According to AMSET without the carriers' screening of phonons (r2SCAN's bands fitted to HSE06's, with spin-orbit coupling), MgZnTeSe (R3m, No. 160) has a hole mobility at 600 K (AMSET) of 28 cm²/Vs, an AMSET-calculated p-type power factor maximized over carrier concentration at 600 K of 5.5 μW/(cm K²), an AMSET-predicted Seebeck coefficient α at nh = 10¹⁹ cm⁻³ and T = 600 K of 321 uV/K, a p-type zT_max at 600 K for an assumed κ_lat of 0.28, a μh (AMSET, 600 K, second-best axis) of 42 cm²/Vs and a Fröhlich scattering rate for holes in the pristine material at 600 K of 133.7 per ps.